Within HISS, an N dangling bond (backed by two Al and one Ga) with added F near the interface of Si3N4 on the polar faces of Al0.25Ga0.75N (1.0 Å into the Al0.25Ga0.75N from interface 2, the N face, (000-1), of Al0.25Ga0.75N against Si3N4) (remark: one site in one model; a lower structure may be missing; the passivant doesn't stay bonded at the defect; the defect moves or rebonds away from this site; its depth differs with its charge; the same calculation in HSE06 missed its lab check) is found to have a transition level above valence band of Al0.25Ga0.75N (-1/-2) of 2.51 eV. Within TASK, interstitial hydrogen near the interfaces of SiO2 with the two polar faces of Al0.25Ga0.75N (1.5 Å on the a-SiO2 side of interface 1, Al0.25Ga0.75N(0001) metal face, +1 state bonded to 1 N, -1 state bonded to 1 Al) (remark: one site in one model; a metastable level in HSE06; the H stays a proton, with its electrons on the stack's own atoms; its depth differs with its charge; the same calculation in HSE06 missed its lab check) is found to have a transition level above valence band of Al0.25Ga0.75N (+1/0) of 2.97 eV.